{"compound": "InGaZnO4 (amorphous, quench rate = 3 K/ps)", "system": "O atom (bonded to 3 In and 1 Ga; 3.68 Å from the defect) at an O vacancy (charge +2; the missing O was bonded to 2 In, 1 Ga and 1 Zn; nearest metals In at 2.0 Å, Zn at 2.1 Å, Ga at 2.3 Å, In at 2.8 Å and In at 2.8 Å)", "method": "DFT (r2SCAN)", "remark": "not checked against measurements; a learned potential made the glass; includes a lasting rearrangement of the glass; without the cell's charged background, about 0.2 eV higher per unit of positive charge; with the core hole its sign may differ", "O 1s binding energy shift without final-state effects, relative to the O average in the defect-free film [eV]": 0.27, "initial-state O 1s core-level shift (CLS) from the same atom's binding energy in the pristine structure [eV]": -0.14}